First-principles data

According to RPBE, threefold-coordinated Si atom bonded to two N and one O, close to the Si₄O₅N₂/Si(001) interface (1.9 Å into the amorphous Si4O5N2 from interface 1, total charge 0, reaction: Si• + HCl → Si-Cl + H) (remark: one path at one site in one model; an end point may not be fully relaxed; not checked against measurements) has a forward barrier of 0.91 eV, a reverse barrier of 0.25 eV and a reaction energy (final less initial state) of 0.66 eV.
According to PBEsol ΔSCF on r²SCAN+rVV10 geometries, a surface Ti atom (bonded to 5 Si, and to Cl of the adsorbate; 0.1 Å above the adsorbate-free surface's top heavy atom) beside adsorbed atomic Cl on clean (001) face of TiSi₂ in the C54 structure (surface coverage 0.64 nm⁻²) (remark: its lab check passed, but had no case like this; the thin slab distorts; the surface is metastable, as it has a lower form; includes a rearrangement of the slab; its calibration, in a metal, may not carry over; a bond of the surface opens) has a core-level Ti 2p3/2 binding energy (from the Fermi level, calibrated to one measured line) of 454.09 eV.